First-principles data

Li2PbGeTeS2Se (space group No. 8) / rVV10 (remark: doubtful: it includes the strain energy of another functional's geometry) / energy of mixing from Li2PbGeS3Se and Li2PbGeTe3Se in the Cm structure: 15.53 meV/atom